According to DFT-LDA, NbPt₃Se₆Te₂ in #156 (remark: doubtful: it includes the strain energy of another functional's geometry) has a formation energy of -0.44 eV per atom.
According to DFT (PBEsol), Ga4CO4 in Cmc21 has a formation energy of -1.41 eV per atom.
According to DFT-LDA, C5H8O3 in C2/c (remark: doubtful: it includes the strain energy of another functional's geometry) has a formation energy of -0.58 eV per atom.
According to DFT (PBEsol), CLaRu₂Zn₂ in #123 has a bulk modulus of 164 GPa.
At the SevenNet-0 (machine-learned potential) level, Lu₂SiZn in #123 shows a volume of 20.2 Å³ per atom.
According to r2SCAN meta-GGA, ordered CuBa₀.₅Sr₀.₂₅Ca₀.₂₅Bi in #12 has a formation energy of -0.64 eV per atom.
According to r2SCAN meta-GGA, NbRu5CoAl5 in I-4m2 (at 3 GPa) has a change in volume of -1.303 %.
According to r2SCAN meta-GGA, Bi₂O₆Zn in #5 has a volume of 13.0 Å³ per atom.
According to SevenNet-l3i5 (machine-learned potential), Cr₃ScTi₂ in #123 has a volume of 15.1 Å³ per atom.
According to r2SCANh, ordered In₀.₄Ga₀.₆P₀.₄Sb₀.₆ in #160 (remark: doubtful: the run may have ended in a false, metastable or unconverged electronic or spin state) has a calculated band gap of 0.25 eV.
According to DFT-LDA, C₁₄H₈Se₂ in #61 (under 2 GPa) has an electron effective mass of 1.89 electron masses.
According to r2SCAN meta-GGA, Mo₆Nb₂Ta in #12 (-1.5% [100] uniaxial strain) has a density of states within about 0.2 eV of the Fermi level of 0.477 states/eV per atom, an energy relative to the unstrained cell of 2.904 meV/atom and a uniaxial stress, positive in tension of -3.676 GPa.
At the SCAN level, PSb₂Sr₃ in #189 (remark: doubtful: it includes the strain energy of another functional's geometry) shows a formation energy of -1.11 eV per atom.
At the r2SCAN+rVV10 level, Pd3Cd in P63/mmc shows a density of states within about 0.2 eV of the Fermi level of 0.888 states/eV per atom.
At the rev-vdW-DF2 level, WSn3S2Se6 in P3m1 shows a formation energy of -0.31 eV per atom.
At the HSE06 hybrid DFT level, Ag₃C₆CsK₂ in #12 shows a formation energy of 0.34 eV per atom.